[PBE+D3(BJ)] ZrSnSSe3 in Cm, two-dimensional crystal, thickness of 2 layers: energy of cleavage = 0.40 J/m2
[rev-vdW-DF2] α-GeSe in Pnma, sheet, 2 layers: energy of cleavage = 0.50 J/m2